LAK on r2SCAN geometries run on amorphous oxide with a metal composition of In:Ga:Zn = 2:1:1, O atom (bonded to 2 In, 1 Ga and 1 Zn; 2.60 Å from the defect) at an O vacancy (charge +2; the missing O was bonded to 3 In and 1 Ga; nearest metals In at 2.2 Å, In at 2.3 Å, Ga at 2.4 Å, In at 2.5 Å and In at 3.3 Å) (remark: such values missed their lab check; a learned potential made the glass) finished: quadrupole coupling C_Q of ¹⁷O = -3.23 MHz
HSE06 on r2SCAN+rVV10 geometries run on Zn-Zr co-doped wurtzite GaN with 8.33% Zn and 8.33% Zr on the cation sites, (0001)-oriented film at 0% biaxial strain, single Ga40Zn4Zr4N48 special quasirandom structure, lowest unconstrained polarization-switching path found for 48 formula units finished: calculated band gap (at the transition state) = 2.76 eV
r2SCAN+rVV10 run on a single Mo adatom on Al(111) with Pb in a quarter of its top layer (remark: not checked against measurements; the adatom is metastable, as it's lower once it enters or rearranges the surface; functionals disagree on its spin; the added element's arrangement is assumed) finished: hopping diffusion barrier in the easiest direction = 0.841 eV
rev-vdW-DF2 run on OH-saturated 4H-SiC(0001), each outermost Si carrying one OH, ordered monolayer of the silanetriol C11H24O3Si (O-H* + R-Si(OH)3 → O-Si(OH)2R* + H2O, R = undec-10-enyl), areal density 4.07 nm⁻², 1-molecule supercell (remark: this kind of calculation missed its lab check; on the hexagonally stacked one of this polytype's two terraces; such changes were mostly too negative; the silanes aren't cross-linked; the uncoated slab has two close forms, which differ in work function) finished: change in work function on coating (the step in the vacuum level, with no band bending) = 1.23 eV
ωB97X-D3(BJ) run on the gas-phase oxygen transfer IrH(PF3)3 + N2O → IrH(O)(PF3)3 + N2 (remark: a species has a lower, rearranged form; a species is a high-lying triplet, not what would really form) finished: Ir-O distance (new bond in the first product) = 1.86 Å, Ir-O Mayer bond order (new bond in the first product) = 1.28, Hirshfeld charge on the Ir in the first product = -0.07 e
LAK on r2SCAN geometries run on In2O3 with an amorphous structure, O atom (bonded to 4 In; 3.54 Å from the defect) at an O vacancy holding one H (charge +1; as H on metal; the missing O was bonded to 4 In; nearest metals In at 2.0 Å, In at 2.3 Å, In at 2.4 Å, In at 2.8 Å and In at 4.0 Å) (remark: such values missed their lab check; a learned potential made the glass) finished: quadrupole coupling C_Q of ¹⁷O = 2.02 MHz
rev-vdW-DF2//r2SCAN+rVV10 run on bare ZnS(110) (zinc-blende phase), etch step COF2(g) → COF (on 1 S) + F (on 1 Zn) (COF2 breaking its C-F bond), lateral cell area of 1.22 nm² (remark: not checked against measurements; a lower path may exist) finished: activation barrier (from the adsorbed state) = 0.92 eV, transition-state energy (relative to the separated reactants) = 0.51 eV, reverse barrier = 0.50 eV, overall barrier (largest rise from any state to a later one) = 0.92 eV
PBEsol on HSE06 geometries run on beta-silicon nitride, pair made of a B-for-Si substitution and a Ti-for-Si substitution, charge state 0, total spin 1/2, point group approx. Cs finished: net spin on all the B atoms = -0.01 electrons, net spin on all the N atoms = 1.00 electrons, net spin on all the Si atoms = 0.01 electrons, net spin on all the Ti atoms = -0.01 electrons
RPBE on rescaled r2SCAN geometries run on Cu (Fm-3m), cleavage through a sheet of Ni on Cu sites in the (100) plane, 3.92 Ni per nm² or 1 per 4 primitive cells of the plane, neutral cell, cut between atomic planes 1.79 Å apart (remark: not checked against measurements) finished: change in the rigid work of separation per Ni atom (from the pure crystal's) = 0.37 eV, peak traction (in rigid separation, estimated at r2SCAN's peak opening) = 19.7 GPa, relative change in the peak traction (from the pure crystal's, estimated at r2SCAN's peak opening) = 8.1 %
TASK run on O vacancy near the SiO2/Si(001) interface (model 3), within non-crystalline SiO2, 0.4 Å from interface no. 1 (remark: one site in one model; one charge is only metastable; the same calculation in HSE06 missed its lab check) finished: transition level above valence band of Si (+2/0) = -1.50 eV, transition level above valence band of Si (+1/0) = -3.06 eV
HSE06 run on HfZrO4 (Pc), Si on Hf's site next to Sr on Hf's site, polar orthorhombic phase, Hf and Zr in alternate (001) planes, charge -1, spin 1/2, about C1 symmetry, nucleus: Hf with 7 O at 2.07 to 2.21 Å, 2.14 Å from the atom with the most spin (remark: this charge is never the stable one; the isotropic part lacks core polarization) finished: principal ¹⁷⁷Hf hyperfine value (smallest in size) = -12.8 MHz, principal ¹⁷⁷Hf hyperfine value (middle in size) = -13.3 MHz, principal ¹⁷⁷Hf hyperfine value (largest in size) = -14.5 MHz
RPBE//r2SCAN+rVV10 run on otherwise clean GaN(10-10), reaction NH3(g) + CH3* → NH2* + CH4(g) (exchange with a surface group; the molecule's H atom bonds to the surface group's C atom, and the rest of the molecule stays on the surface) at a surface In atom next to N, a neighbouring N bears H, 1.32 nm² cell (remark: not checked against measurements) finished: activation barrier (from the adsorbed state) = 1.57 eV, transition-state energy (relative to the separated reactants) = 0.64 eV, reverse barrier (from the adsorbed products) = 1.06 eV
HSE06 on r2SCAN geometries run on a-InGaZnO4 (low density, 5.24 g/cc), H atom (neighbours Ga at 1.62 Å (which has 3 O), Zn at 1.81 Å (3 O); nearest O at 2.68 and 2.83 Å) at an O vacancy holding one H (charge 0; as H on metal; the missing O was bonded to 2 Ga and 1 Zn; nearest metals Zn at 1.8 Å, Ga at 2.0 Å, Ga at 2.8 Å, Ga at 3.7 Å and Ga at 4.0 Å) (remark: not checked against measurements; a learned potential made the glass; this form is never the stable one in HSE06) finished: isotropic ¹H hyperfine coupling = 5.2 MHz, principal ¹H hyperfine value (smallest in size) = 4.1 MHz, principal ¹H hyperfine value (middle in size) = 4.3 MHz, principal ¹H hyperfine value (largest in size) = 7.1 MHz
r2SCAN-D4//ωB97X-D3(BJ) run on gas-phase dissociative electron attachment e⁻ + Mg(OH)(acac) → Mg(acac)⁻ + OH, acac: acetylacetonato (remark: not checked against measurements) finished: thermochemical threshold energy at 0 K = 4.27 eV
r2SCAN+rVV10 run on antipolar orthorhombic (Pbca) HfO2 with Al on 12.5% of the cation sites and W on 6.25% of the cation sites, stress-free, one quasi-random Hf26Al4W2O64 cell finished: effective coordination number of O = 3.2, mean bond length of O = 2.087 Å
HSE06 ΔSCF run on monoclinic HfO2(001) slab supported on non-crystalline SiO2, O atom (bonded to 1 Si at 1.59 Å and 1 Hf at 1.98 Å with an angle of 144°; 4.5 Å from the defect's centre; 1.3 Å into the amorphous SiO2 from the interface) at an O vacancy (charge 0; 0.6 Å into the amorphous SiO2 from the interface) in a stack (remark: atoms' shifts narrowly missed their lab check; one small model of the interface; includes this model's interface dipole) finished: core-level O 1s binding-energy shift (relative to the mean line inside the monoclinic HfO2 without the defect) = -0.13 eV
LAK on r2SCAN geometries run on amorphous Ga-Zn mixed oxide with a molar Ga-to-Zn ratio of 2:1, Ga atom (neighbours O at 1.81, 1.82, 1.86 and 1.88 Å; nearest metal Ga at 2.76 Å; 7.75 Å from the defect) at an O vacancy holding one H (charge 0; as H on metal; the missing O was bonded to 2 Ga and 1 Zn; nearest metals Ga at 1.8 Å, Ga at 1.8 Å, Zn at 2.2 Å, Ga at 3.0 Å and Zn at 3.1 Å) (remark: a learned potential made the glass; this form is never the stable one in HSE06) finished: net s spin on the atom (in its PAW sphere) = 0.002 electrons, net p spin on the atom (in its PAW sphere) = 0.001 electrons, net d spin on the atom (in its PAW sphere) = 0.001 electrons
r2SCAN+rVV10//rev-vdW-DF2 run on SiCH3(ads) → CH3(ads) + Si(ads) on Al/Cu-terminated θ-CuAl2(101) (remark: not checked against measurements) finished: reaction energy (each species adsorbed separately) = -0.06 eV
rev-vdW-DF2 run on rutile TiO2, clean (110) surface, ordered monolayer of the carboxylic acid C19H38O2 (R-COOH → RCOO* + H*, R = octadecyl, H* on a surface anion), areal density 5.23 nm⁻², 2-molecule supercell (remark: this kind of calculation missed its lab check; sensitive to the slab's thickness; such tilts were far too large; not every molecule is bonded to the surface; protons moved, so the layer isn't quite the equation's product) finished: mean tilt of the tails from the surface normal = 26 degrees
r2SCAN on HSE06 geometries run on w-aluminum nitride, pair made of a Li-for-Al substitution and a H interstitial defect, charge 0, spin 1/2, about Cs symmetry, nucleus: Li with 1 H at 1.83 Å, 4 N at 1.88 to 2.26 Å and 3 Al at 2.50 to 2.62 Å, part of the defect, 2.1 Å from the atom with the most spin finished: isotropic ⁷Li hyperfine coupling a = -6.88 MHz, axial ⁷Li hyperfine coupling b (A∥ = a + 2b) = 3.87 MHz, quadrupole coupling eQVzz/h of ⁷Li = 0.41 MHz, net spin on the atom (in its Voronoi cell) = 0.033 electrons
PBEsol on r2SCAN geometries run on PtAl2 (Fm-3m), Na on Pt's site, rich limits set by the pure elements or spontaneous vacancies, ignoring other compounds (remark: not checked against measurements) finished: solution energy (Pt-rich, Na from bulk Na) = 4.41 eV, solution energy (Al-rich, Na from bulk Na) = 1.81 eV
r2SCAN run on amorphous In-Ga mixed oxide with a molar In-to-Ga ratio of 1:1, O atom (bonded to 3 In and 1 Ga at 1.90 to 2.29 Å), sample 7, generated by quenching, no defect introduced (remark: such values missed their lab check; a learned potential made the glass) finished: quadrupole coupling C_Q of ¹⁷O = 2.02 MHz, field-gradient asymmetry η = 0.23
LDA run on zinc blende GaN co-doped with 8.33% Mg and 8.33% Sn on the cation sites, stress-free, Ga40Mg4Sn4N48 SQS supercell, one configuration (remark: not checked against measurements) finished: energy relative to the wurtzite phase = 2.8 meV per formula unit
rev-vdW-DF2//r2SCAN+rVV10 run on XeF2 on GaN(0001) with the top Ga atoms 75% OH- and 25% H2O-covered, adsorbed without dissociation, 0.95/nm² (remark: not checked against measurements; the slab has an unscreened polarization field; the surface is metastable, as it has a lower form; at best metastable, as a reacted form is lower in r2SCAN+rVV10) finished: adsorption energy (negative if bound) = -0.34 eV
LAK on r2SCAN geometries run on amorphous oxide with a metal composition of In:Ga:Zn = 3:2:1, O atom (bonded to 2 In and 1 Ga; 3.04 Å from the defect) at an O vacancy holding one H (charge +1; as H on metal; the missing O was bonded to 1 Ga and 3 Zn; nearest metals Ga at 1.8 Å, Zn at 2.1 Å, Zn at 2.4 Å, Zn at 2.5 Å and In at 3.2 Å) (remark: such values missed their lab check; a learned potential made the glass) finished: quadrupole coupling C_Q of ¹⁷O = 4.84 MHz
r2SCAN on r2SCAN+rVV10 geometries run on bare hexagonal La2O3(0001), O atom (bonded to C, and to La of the surface; one of 3 alike) of intact adsorbed Mo(CO)6, coverage 0.83 per nm² (remark: a bond of the surface opens) finished: Bader charge of O (ground state) = -1.19 e, range of the initial-state O 1s shifts over the like atoms (highest less lowest) = 0.29 eV
transition-state theory with Eckart tunneling on ωB97M-V//ωB97X-D3(BJ) run on gas-phase oxidative addition IrCp + NH3 → IrH(NH2)Cp (remark: this method missed its lab check on rates; in ωB97M-V at 300 °C it's limited by collisions, so only an upper bound; needs a change of spin, so may be far slower; overstated, as the saddle lies below the reactants; may be far slower at low pressure; strong spin-orbit coupling is left out) finished: log10 of the reaction probability per collision (100 °C, triplet path, high-pressure limit) = 0.0, log10 of the reaction probability per collision (200 °C, triplet path, high-pressure limit) = 0.0, log10 of the reaction probability per collision (300 °C, triplet path, high-pressure limit) = 0.0, log10 of the reaction probability per collision (400 °C, triplet path, high-pressure limit) = -0.1
HSE06 run on α-quartz silicon dioxide, pair made of a Ga-for-Si substitution and a Li interstitial defect, most stable configuration of each charge state (remark: the supercell may bias an open shell's anisotropy; not checked against measurements) finished: change in formation energy at a hydrostatic volume change of -1.5% (charge +1, Fermi level at the valence band top) = 40 meV, change in formation energy at a hydrostatic volume change of +1.5% (charge +1, Fermi level at the valence band top) = -34 meV, change in formation energy at -2% biaxial strain in the (001) plane (charge +1, Fermi level at the valence band top) = 116 meV, change in formation energy at +2% biaxial strain in the (001) plane (charge +1, Fermi level at the valence band top) = -106 meV, change in formation energy at -1% strain under uniaxial stress along [100] in the most favourable orientation (charge +1, Fermi level at the valence band top) = 8 meV, change in formation energy at +1% strain under uniaxial stress along [100] in the most favourable orientation (charge +1, Fermi level at the valence band top) = -32 meV
optB88-vdW//rev-vdW-DF2 run on the reaction CCCH2CH2C(O)O* → CCCH2CH2CO* + O* on Ir(100) (remark: not checked against measurements) finished: reaction energy (each species adsorbed separately) = -0.18 eV
r2SCAN+rVV10 run on periodic (111) heterostructure of alternating BaTiO3 and BaSnO3 perovskite layers, 1 and 1 cation planes in turn, stress-free, space group Fm-3m, pseudocubic axes a ≤ b ≤ c (remark: not checked against measurements) finished: lattice constant a = 4.051 Å, lattice constant b = 4.051 Å, lattice constant c = 4.051 Å, volume per formula unit = 66.49 Å³, mean bond angle at the anions that join octahedra = 180.0 degrees
r2SCAN ΔSCF on r2SCAN+rVV10 geometries run on Si(100)-(2×1), with one H on each dimer atom, N atom (in a molecule with no bond to the surface; bonded to 2 C and Ta; N-C 1.45 Å, N-Ta 1.98 Å) of intact adsorbed Ta(NMe2)5, coverage 0.85 per nm² (remark: its lab check passed, but had no case like this) finished: core-level N 1s binding energy (from the vacuum level of the adsorbate-free surface, calibrated to one measured line) = 402.67 eV
PBE0-D3(BJ)/SMD//B3LYP-D4 run on the aqueous cleavage of the Si-O bond of Si(OH)2-O in the ring Si(OH)2O(SiH2O)3 (a cluster model of SiO2) by H2PO4⁻, 3 further explicit waters, etchant at 1 mol/L, associative path (remark: this method missed its lab check) finished: Gibbs energy barrier at 25 °C (largest rise from the reactants or any minimum reached first) = 68.7 kJ/mol, log10 of the Eyring rate per bond in s⁻¹ (25 °C, 1 mol/L of etchant) = 0.8